Simulation summary

Q: What does rev-vdW-DF2 give for splitting of CHNH* into co-products CH* and NH* on the (111) face of platinum (remark: this method missed its lab check)?
A: The activation barrier from the adsorbed reactant is 1.71 eV.

Q: What does rev-vdW-DF2 give for CH2C(O)CHC(C)O* → CH2C(O)CHCO* + C* on Ru(10-11) (remark: this method missed its lab check)?
A: The activation barrier from the adsorbed reactant is 1.40 eV.

Q: What does rev-vdW-DF2 give for splitting of CHCO* into co-products CH* and CO* on the (110) face of molybdenum (remark: this method missed its lab check)?
A: The activation barrier from the adsorbed reactant is 0.77 eV.

Q: What does r²SCAN+rVV10//rev-vdW-DF2 give for the reaction SiH3Cl* → SiH3* + Cl* on W(110) (remark: the same calculation in rev-vdW-DF2 missed its lab check; it probably has a faster way to split; only an estimate, as no saddle converged)?
A: The activation barrier from the adsorbed reactant is 0.32 eV and the energy of the transition state relative to the gas-phase reactant is -2.90 eV.

Task: estimate the rev-vdW-DF2 result for the reaction cyclo[C(CH3)CH2CH2CH2CH2]* → cyclo[C(CH3)CH2CH2CH2CH]* + H* on Si-terminated ZrSi2(021) (axes c < a < b) (remark: this method missed its lab check).
Answer: activation barrier from the adsorbed reactant 1.29 eV

Task: estimate the RPBE//rev-vdW-DF2 result for the reaction Rh(acac)(cod)* → Rh(cod)* + acac* on Rh(111) precovered with 10.2 H per nm² (1.57 nm² cell, acac: acetylacetonate, cod: 1,5-cyclooctadiene) (remark: DFT didn't follow the whole path; the reactant is unbound in this method, so this means little).
Answer: activation barrier from the adsorbed reactant 0.38 eV

Q: What does r²SCAN+rVV10//rev-vdW-DF2 give for the reaction H2* → 2 H* on Ir(111) precovered with 2.5 (EtCp) per nm² (1.61 nm² cell) (remark: the same calculation in rev-vdW-DF2 missed its lab check on clean surfaces' barriers; it may split as it lands; the saddle is mainly another motion than the bond's breaking)?
A: The activation barrier from the adsorbed reactant is 0.33 eV.

Task: estimate the optB88-vdW//rev-vdW-DF2 result for PH3* dissociation to PH2* and H* on the Mo/N termination of β-Mo2N(001) (remark: the same calculation in rev-vdW-DF2 missed its lab check; the saddle is mainly another motion than the bond's breaking).
Answer: activation barrier from the adsorbed reactant 0.12 eV and energy of the transition state relative to the gas-phase reactant -1.13 eV

Q: What does r²SCAN+rVV10//rev-vdW-DF2 give for the decomposition of SiFI* into SiI* and F* over Si/Ti-terminated TiSi2(131) in the C54 phase (lattice constants ordered a < b < c) (remark: the same calculation in rev-vdW-DF2 missed its lab check)?
A: The activation barrier from the adsorbed reactant is 0.18 eV.

Task: estimate the RPBE//rev-vdW-DF2 result for Al(C2H5)3Cl(ads) → Al(C2H5)2Cl(ads) + C2H5(ads) on Al-terminated theta-CuAl2(001).
Answer: activation barrier from the adsorbed reactant 0.38 eV

Task: estimate the r²SCAN+rVV10//rev-vdW-DF2 result for the reaction Ti(NH3)I* → Ti(NH3)* + I* on N/Ti-terminated TiN(100) (remark: the same calculation in rev-vdW-DF2 missed its lab check; the top lies below the separated reactants or products).
Answer: activation barrier from the adsorbed reactant 0.56 eV

Task: estimate the optB88-vdW//rev-vdW-DF2 result for the dissociation of CH3C(CH2)(CH3)N* into CH3C(CH)(CH3)N* and H* on Si-terminated hexagonal MoSi2(10-11) (remark: the same calculation in rev-vdW-DF2 missed its lab check).
Answer: activation barrier from the adsorbed reactant 1.14 eV

Task: estimate the optB88-vdW//rev-vdW-DF2 result for the reaction COH* → CO* + H* on Si-terminated NiSi2(111) (remark: the same calculation in rev-vdW-DF2 missed its lab check).
Answer: activation barrier from the adsorbed reactant 0.54 eV

Q: What does r²SCAN+rVV10//rev-vdW-DF2 give for the reaction CH3I* → CH3* + I* on Al/Sc-terminated Al3Sc(111) (remark: the same calculation in rev-vdW-DF2 missed its lab check)?
A: The activation barrier from the adsorbed reactant is 0.60 eV and the energy of the transition state relative to the gas-phase reactant is -0.18 eV.